DFT results

- MnZn2Ga (P4/mmm): r²SCAN reflectivity (450 nm) 47 %, reflectivity (550 nm) 56 %, reflectivity (633 nm) 60 %, reflectivity (650 nm) 60 %
- Zr3Co3Ga (Cmcm): r²SCAN reflectivity (450 nm) 55 %, reflectivity (550 nm) 59 %, reflectivity (633 nm) 57 %, reflectivity (650 nm) 57 %